DFT results

At the r2SCAN+rVV10 level, glassy Ga$_8$Ge$_{26}$Te$_{66}$ (remark: a learned potential made the glass) shows a harmonic vibrational heat capacity per unit mass at 100 K of 0.180 kJ/(kg K), a harmonic vibrational heat capacity per unit mass at 150 K of 0.204 kJ/(kg K), a harmonic vibrational heat capacity per unit mass at 200 K of 0.214 kJ/(kg K), a harmonic vibrational heat capacity per unit mass at 250 K of 0.219 kJ/(kg K), a harmonic vibrational heat capacity per unit mass at 300 K of 0.222 kJ/(kg K) and a harmonic vibrational heat capacity per unit mass at 400 K of 0.225 kJ/(kg K).